| Formula | Symmetry | Case | Theory | Result |
|---|---|---|---|---|
| hexagonal zirconium oxide (Zr₃O) | No. 193 | (11-21)-oriented surface | DFT-r2SCAN | surface energy 1.78 J/m2 |
| tetragonal Ti₂AsF | No. 99 | - | r2SCAN+rVV10 | density 4.82 g/cm³; energy above competing phases 187 meV/atom; cohesive energy 5.17 eV/atom; states at Fermi level 0.53 per eV per atom |